{"compound": "Lu3H", "space_group": "R3m", "method": "DFT (PBE)", "magnetic moment [Bohr magnetons per atom]": 0.2}
{"compound": "SnNiLaH2", "space_group": "No. 194", "method": "DFT (r2SCAN)", "magnetic moment [Bohr magnetons per atom]": 0.0}
{"compound": "niobium mononitride (NbN)", "space_group": "No. 189", "method": "DFT (r2SCAN)", "magnetic moment [Bohr magnetons per atom]": 0.0}
{"compound": "Th2CsS6", "space_group": "No. 44", "method": "r2SCAN+rVV10", "magnetic moment [Bohr magnetons per atom]": 0.0}
{"compound": "InBiCs2Br6", "space_group": "No. 87", "method": "r2SCAN+rVV10", "magnetic moment [Bohr magnetons per atom]": 0.0}
{"compound": "SiTeSe", "space_group": "No. 9", "method": "r2SCAN+rVV10", "magnetic moment [Bohr magnetons per atom]": 0.0}
{"compound": "butter of antimony (SbCl3)", "space_group": "No. 194", "method": "HSE06+D3", "magnetic moment [Bohr magnetons per atom]": 0.0}
{"compound": "vanadium diantimonide (VSb2)", "space_group": "No. 140", "method": "r2SCAN+D4", "magnetic moment [Bohr magnetons per atom]": 0.0}
{"compound": "AuPtTh", "space_group": "No. 139", "method": "DFT (r2SCAN)", "magnetic moment [Bohr magnetons per atom]": 0.0}
{"compound": "In3Ni2", "space_group": "No. 164", "method": "DFT (r2SCAN)", "magnetic moment [Bohr magnetons per atom]": 0.0}
{"compound": "ZnBaRaN2", "space_group": "No. 129", "method": "r2SCAN+rVV10", "magnetic moment [Bohr magnetons per atom]": 0.0}
{"compound": "Rb2ZrS2F2", "space_group": "C2/m", "method": "r2SCAN+rVV10", "magnetic moment [Bohr magnetons per atom]": 0.0}
{"compound": "Au2CaSr4O8", "space_group": "No. 139", "method": "hybrid DFT (HSE06)", "magnetic moment [Bohr magnetons per atom]": 0.0}
{"compound": "WSiO4", "space_group": "No. 12", "method": "r2SCAN+U", "magnetic moment [Bohr magnetons per atom]": 0.0}
{"compound": "CuRb2HCl6", "space_group": "No. 139", "method": "r2SCAN+rVV10", "magnetic moment [Bohr magnetons per atom]": 0.0}
{"compound": "Mn2KAsSe", "space_group": "No. 107", "method": "DFT (r2SCAN)", "magnetic moment [Bohr magnetons per atom]": 0.0}